Within r2SCAN, a Ga atom (neighbours O at 1.82, 1.84, 1.84 and 1.86 Å; nearest metal Zn at 2.99 Å; 4.49 Å from the defect) at an O vacancy (charge +1; the missing O was bonded to 2 Ga and 2 Zn; nearest metals Zn at 1.6 Å, Ga at 1.8 Å, Ga at 2.3 Å, Zn at 2.4 Å and Ga at 3.4 Å) in amorphous In-Ga-Zn oxide (In:Ga:Zn = 1:3:2) (remark: not checked against measurements; a learned potential made the glass; this method's Ga and In couplings were 30 to 70% too small in two measured radicals; the isotropic part lacks core polarization; this form is never the stable one in HSE06) is found to have an isotropic ⁶⁹Ga hyperfine coupling of 49.4 MHz, a principal ⁶⁹Ga hyperfine value (smallest in size) of 47.2 MHz, a principal ⁶⁹Ga hyperfine value (middle in size) of 47.5 MHz and a principal ⁶⁹Ga hyperfine value (largest in size) of 53.5 MHz.

A Ga atom (neighbours O at 1.86, 1.87 and 1.87 Å; nearest metal Ga at 2.80 Å; 1.91 Å from the defect) with the most spin in its sphere at an O vacancy (charge +1; the missing O was bonded to 1 In and 2 Ga; nearest metals Ga at 1.9 Å, Ga at 2.0 Å, In at 2.5 Å, In at 2.9 Å and Ga at 3.2 Å) in amorphous ternary oxide containing indium and gallium in a mole ratio of 1 to 1 was studied in LAK on r²SCAN geometries (remark: not checked against measurements; a learned potential made the glass; it may ionize in a larger cell; the isotropic part lacks core polarization; this form is never the stable one in HSE06), where its isotropic ⁶⁹Ga hyperfine coupling equals 1359 MHz, its principal ⁶⁹Ga hyperfine value (smallest in size) equals 1294 MHz, its principal ⁶⁹Ga hyperfine value (middle in size) equals 1301 MHz and its principal ⁶⁹Ga hyperfine value (largest in size) equals 1480 MHz.